First-principles data

formula & space group & theory & remark & result \\
\hline
selenium & Pbam & PBE+D3(BJ) & doubtful & mean Fermi velocity 11.25 10⁵ m/s \\
Al2 In1 N6 Y3 & Cm & PET-MAD-S 1.6 (machine-learned potential) & - & lowest optical phonon at the zone centre (negative if imaginary) 110.3 cm⁻¹ \\